Simulation summary

crystal & system & functional & remark & reaction threshold energy from thermochemistry at 0 K [eV] \\
\hline
electron-induced breakup of a free CH$_3$CHF$_2$ molecule into structurally rearranged CHF$_2$CH$_2$⁺, a neutral hydrogen atom and 2 outgoing electrons & parent molecule: 1,1-difluoroethane & CCSD(T)//ωB97X-D3(BJ) & - & 12.06 \\
formation of the Zr(NH$_2$)⁺/Cl⁻ ion pair in electron collisions with free ZrCl(NH$_2$) molecules & - & r2SCAN-D4//ωB97X-D3(BJ) & not checked against measurements; a ground state's spin is unsure & 7.72 \\
reaction SiF(OSiH$_3$)(g) + e⁻ → Si(OSiH$_3$)⁺(g) + F(g) + 2e⁻ & - & ωB97M-V//ωB97X-D3(BJ) & not checked against measurements & 12.67 \\
the gas-phase ion-pair formation e⁻ + SiOFBr → SiFBr⁺ + O⁻ + e⁻ & - & CCSD(T)//ωB97X-D3(BJ) & not checked against measurements & 13.88 \\
WCl$_5$⁻ formation through loss of neutral C$_2$H$_4$ in DEA to gaseous WCl$_5$(C$_2$H$_4$) & - & B2GP-PLYP-D3(BJ)//ωB97X-D3(BJ) & not checked against measurements & -2.87 \\
the gas-phase dissociative ionization e⁻ + AlH(NH3) → Al(NH3)⁺ + H + 2 e⁻ & - & CCSD(T)//ωB97X-D3(BJ) & not checked against measurements & 8.05 \\
electron-attachment-induced cleavage of vapor-phase ZnI$_2$ into neutral ZnI and the atomic iodine anion & - & r2SCAN-D4//ωB97X-D3(BJ) & not checked against measurements & 0.17 \\
the gas-phase dissociative electron attachment e⁻ + GeH3(NHMe) → GeH3 + NHMe⁻ & - & r2SCAN-D4//ωB97X-D3(BJ) & not checked against measurements & 2.73 \\
dissociative electron attachment to gas-phase SnCl$_3$(O$_2$CH) forming O$_2$CH⁻ and SnCl$_3$ & - & r2SCAN-D4//ωB97X-D3(BJ) & not checked against measurements & 0.07 \\
the gas-phase ion-pair formation e⁻ + SiH(NH2)3 → Si(NH2)3⁺ + H⁻ + e⁻ & - & B2GP-PLYP-D3(BJ)//ωB97X-D3(BJ) & not checked against measurements & 8.76 \\
gas-phase dissociative ionization e⁻ + MgEt(NH2) → Mg(NH2)⁺ + C2H5 + 2 e⁻ & - & PBE0-D3(BJ)//ωB97X-D3(BJ) & not checked against measurements & 9.45 \\
gas-phase dissociative electron attachment e⁻ + SiH3(CH2SiMe3) → SiH2(CH2SiMe3)⁻ + H & - & PBE0-D3(BJ)//ωB97X-D3(BJ) & not checked against measurements & 2.51 \\